According to MACE-MPA-0 (machine-learned potential), hexagonal silver gold scandium oxide (AgAuSc2O4) (space group P-6m2, No. 187) has a second-order elastic constant C44 of 14.06 GPa.
According to MACE-MPA-0 (machine-learned potential), tetragonal barium zirconium tin oxide (Ba3ZrSn2O9) (space group P4/mmm, No. 123) has a second-order elastic constant C44 of 78.68 GPa, a Poisson's ratio ν_H in the Hill approximation of 0.250, a polycrystalline longitudinal sound velocity of 6.136 km s⁻¹, a polycrystalline transverse sound velocity of 3.543 km s⁻¹ and an elastic Debye temperature θ_D of 475.6 K.
According to PET-OMat-S (machine-learned potential), In3Al3N5P (space group P3m1) has a second-order elastic constant C44 of 51.58 GPa.
At the PET-OMat-S (machine-learned potential) level, rhombohedral Hf2Zr2C3N (space group R-3m, No. 166) shows a second-order elastic constant C44 of 171.3 GPa.